Mg3ZnO4 [P4/nmm], (100) surface, 4.5 Å film
functional: rVV10
ionization potential: 4.28 eV

trigonal cesium lanthanum silver iodide Cs2LaAgI6 [P-3m1], (10-10) surface, 21.7 Å thick film
functional: PBEsol+D3
ionization potential: 4.86 eV

cubic lead sulfide PbS2 [Pa-3], (001) surface, 10.3 Å thick film
functional: HSE06
ionization potential: 4.50 eV

hexagonal AcAt3 [P63/m], (0001) surface, 7.4 Å thick film
functional: HSE06
ionization potential: 6.12 eV

rhombohedral ordered In0.6Al0.4P0.6Sb0.4 [R3m], (11-20) surface, 4.2 Å thick film
functional: HSE06
ionization potential: 5.74 eV

monoclinic Bi5SbSe2Te7 [Cm], free-standing 2D crystal, N = 2 layers
functional: rVV10
remark: doubtful
ionization potential: 5.26 eV

HgSbP [P3m1], (11-20) surface, 9.6 Å film
functional: PBEsol
ionization potential: 4.25 eV

tetragonal ordered Mg0.5Cd0.5S0.5Se0.5 [P4/mmm], (110) surface, 8.2 Å thick film
functional: r2SCAN+SOC
ionization potential: 4.99 eV

Ga3N2P [P3m1], (11-20) surface, 6.8 Å film
functional: r2SCAN+D3(BJ)-ATM
ionization potential: 5.39 eV

lithium azide (LiN3) [C2/m], (010) surface, 6.6 Å thick film
functional: r2SCAN+rVV10
ionization potential: 6.13 eV

orthorhombic potassium thallium bromide KTl2Br3 [Immm], (010) surface, 16.4 Å thick film
functional: mBEEF
ionization potential: 5.94 eV

orthorhombic HoSI [Pmmn], free-standing 2D crystal, 1 ML
functional: r2SCAN+D3(BJ)
ionization potential: 6.65 eV

rhombohedral Mg2SeI2 [R-3m], free-standing 2D crystal, 1 ML
functional: rMS-RPBEl
ionization potential: 6.15 eV

monoclinic ordered Ga0.4Al0.6N [C2/m], (010) surface, 8.2 Å thick film
functional: HSE06
ionization potential: 5.40 eV

rhombohedral ordered Mg0.4Zn0.6Se0.8Te0.2 [R3m], (11-20) surface, 6.2 Å thick film
functional: HSEsol+SOC
ionization potential: 6.20 eV

trigonal cesium gallium bismuth hydride CsGaBiH [P3m1], (11-20) surface, 9.1 Å thick film
functional: AM05
ionization potential: 3.39 eV

anatase-type ZrO2 [I41/amd], (110) surface, 7.1 Å thick film
functional: LDA
ionization potential: 6.24 eV

orthorhombic barium scandium gold telluride BaScAuTe3 [Cmcm], (110) surface, 4.2 Å thick film
functional: r2SCAN
remark: doubtful: the cells may differ in a second way, such as a distortion that only some of them made, so their differences needn't come from the stated change
ionization potential: 4.57 eV

indium phosphide InP, (110) surface slab, thickness ~10 Å, Sb replacing the outermost P atoms
functional: HISS+SOC
ionization potential: 4.82 eV

beta-NaFeO2-type LiInS2, (100) surface, 10.3 Å thick film
functional: optB88-vdW
ionization potential: 6.13 eV

ScWN3 [P21/m], (010) surface, 3.5 Å film
functional: r2SCAN
ionization potential: 4.52 eV

monoclinic rubidium silver mercury telluride RbAgHgTe2 [C2/m], (100) surface, 13.7 Å thick film
functional: mBEEF
ionization potential: 4.18 eV

trigonal lanthanum tin iodide La2SnI2 [P-3m1], free-standing 2D crystal, 1 ML
functional: LAK
ionization potential: 4.56 eV

Hf2ZrS3Se3 [P31m], sheet, 1 layer
functional: rev-vdW-DF2
remark: doubtful
ionization potential: 6.06 eV

Cd3S2Te [P3m1], (11-20) surface, 10.7 Å film
functional: HSE06
ionization potential: 5.89 eV

monoclinic Cs2Ge3Te5 [C2/m], (010) surface, 4.3 Å thick film
functional: AM05
ionization potential: 4.05 eV

tetragonal Sr4BiTe2Br [I4/mmm], (100) surface, 16.4 Å thick film
functional: r2SCAN
ionization potential: 3.70 eV

RbBeCl3 [Cmc21], (010) surface, 6.9 Å film
functional: MS2
ionization potential: 6.90 eV

rhombohedral palladium nickel fluoride PdNiF6 [R-3], (11-20) surface, 12.3 Å thick film
functional: PBEsol+U
ionization potential: 7.79 eV

orthorhombic lutetium zirconium oxide Lu2ZrO5 [Cmcm], (010) surface, 10.9 Å thick film
functional: HISS+SOC
ionization potential: 7.97 eV

SnBiSbTe4, free-standing 2D crystal
functional: HSE06
ionization potential: 5.19 eV

HfS2, sheet
functional: HSE06
ionization potential: 7.06 eV